First-principles data

Q: What does G0W0@r2SCAN give for GaGe [P-3m1]?
A: The G0W0 electron lifetime at 2 eV is 5.6 fs, the mean free path for inelastic scattering of 2 eV electrons at the G0W0 level is 4.7 nm, the mean free path for inelastic scattering of 5 eV electrons at the G0W0 level is 2.0 nm, the G0W0 hole lifetime at 2 eV is 6.2 fs and the hole IMFP at 2 eV (G0W0) is 4.8 nm.

Task: estimate the G0W0@r2SCAN result for monoclinic intermetallic IrAl4 [No. 12] (start: r²SCAN).
Answer: G0W0 electron lifetime at 2 eV 15.2 fs, mean free path for inelastic scattering of 2 eV electrons at the G0W0 level 6.2 nm, G0W0 hole lifetime at 2 eV 7.6 fs, hole IMFP at 2 eV (G0W0) 3.1 nm and mean free path for inelastic scattering of 5 eV electrons at the G0W0 level 2.3 nm

Q: What does G0W0@r2SCAN give for Cu3Au-type Pt3Ti?
A: The G0W0 electron lifetime at 2 eV is 2.4 fs, the mean free path for inelastic scattering of 2 eV electrons at the G0W0 level is 1.3 nm, the mean free path for inelastic scattering of 5 eV electrons at the G0W0 level is 1.3 nm, the G0W0 hole lifetime at 2 eV is 10.2 fs and the hole IMFP at 2 eV (G0W0) is 4.6 nm.

Q: What does G0W0@r2SCAN give for tetragonal molybdenum silicide Mo2Si [No. 140]?
A: The G0W0 electron lifetime at 2 eV is 5.6 fs, the mean free path for inelastic scattering of 2 eV electrons at the G0W0 level is 1.9 nm, the mean free path for inelastic scattering of 5 eV electrons at the G0W0 level is 0.8 nm, the G0W0 hole lifetime at 2 eV is 5.8 fs and the hole IMFP at 2 eV (G0W0) is 2.1 nm.

Task: estimate the G0W0@r2SCAN result for orthorhombic intermetallic SrAuIn4 [No. 63].
Answer: G0W0 electron lifetime at 2 eV 13.5 fs, mean free path for inelastic scattering of 2 eV electrons at the G0W0 level 8.3 nm, mean free path for inelastic scattering of 5 eV electrons at the G0W0 level 1.2 nm, G0W0 hole lifetime at 2 eV 8.7 fs and hole IMFP at 2 eV (G0W0) 5.5 nm

Q: What does G0W0@r2SCAN give for Ga4GeAs3 [P-43m] (start: r²SCAN)?
A: The G0W0 electron lifetime at 2 eV is 29.6 fs, the mean free path for inelastic scattering of 2 eV electrons at the G0W0 level is 16.7 nm, the G0W0 hole lifetime at 2 eV is 2.7 fs, the hole IMFP at 2 eV (G0W0) is 1.3 nm and the mean free path for inelastic scattering of 5 eV electrons at the G0W0 level is 2.1 nm.

Task: estimate the G0W0@r2SCAN result for cubic intermetallic PtHg4 [No. 229].
Answer: G0W0 electron lifetime at 2 eV 8.1 fs, mean free path for inelastic scattering of 2 eV electrons at the G0W0 level 10.0 nm, mean free path for inelastic scattering of 5 eV electrons at the G0W0 level 3.1 nm, G0W0 hole lifetime at 2 eV 13.7 fs and hole IMFP at 2 eV (G0W0) 10.2 nm

Task: estimate the G0W0@r2SCAN result for cubic intermetallic Au4Cd3Zn [No. 229] (start: r²SCAN).
Answer: G0W0 electron lifetime at 2 eV 18.8 fs, mean free path for inelastic scattering of 2 eV electrons at the G0W0 level 21.8 nm, G0W0 hole lifetime at 2 eV 15.3 fs, hole IMFP at 2 eV (G0W0) 17.9 nm and mean free path for inelastic scattering of 5 eV electrons at the G0W0 level 5.6 nm